DFT results

| crystal | space group | functional | result |
|---|---|---|---|
| rhombohedral Hf2Ti2Ru | R-3m | HISS | wavenumber of the lowest-lying optical phonon at the Brillouin zone centre (negative if imaginary) 126.4 cm⁻¹ |
| rhombohedral Ba2LaTaO6 | R-3 | evGW@r2SCAN | computed E_g 5.87 eV |